First-principles data

formula	case	theory	remark	E(TS) − E(neutral DB) − E(H₂, gas) − E(hole at InP VBM) [eV]
threefold-coordinated In atom (two P neighbors, one O neighbor, one dangling bond) near the HfO₂/In-terminated InP(001) interface	0.9 Å into the InP from interface 2, the lower cation-terminated (001) face of InP against HfO2, total charge +1, reaction: In-H + H in a bond of the channel → bare In + H2	HISS	one path at one site in one model; the bonds that change differ from those named; not checked against measurements	-0.46